PbBiO₂I (space group Cmmm) by HSE06 hybrid DFT → magnetic moment per atom 0.0 μB/atom
Nb3C2S2 (space group P-3m1) by r2SCAN meta-GGA → magnetic moment per atom 0.0 μB/atom
Li2AgSb (space group Fm-3m) by HSE06 hybrid DFT → magnetic moment per atom 0.0 μB/atom
Cs2TaO3F (space group I4mm) by r²SCAN+rVV10 → magnetic moment per atom 0.0 μB/atom